## Nb6FeAs2 (P-62m), (10-10) surface, 12.2 Å film
r2SCAN+rVV10 results
surface formation energy: 2.0 J m⁻²

## orthorhombic SnMgSr (Pnma), (001)-oriented surface, 17.5 Å thick film
TM results
remark: doubtful: it includes the strain energy of another functional's geometry
surface formation energy: 0.9 J m⁻²

## orthorhombic GeSi₃C₃Sn (Amm2), (010)-oriented surface, 10.3 Å thick film
DFT-PBEsol results
surface formation energy: 1.4 J m⁻²

## tetragonal Pt₃RhRu₄ (P4mm), (110)-oriented surface, 5.7 Å thick film
PET-OMAD-S (machine-learned potential) results
surface formation energy: 2.8 J m⁻²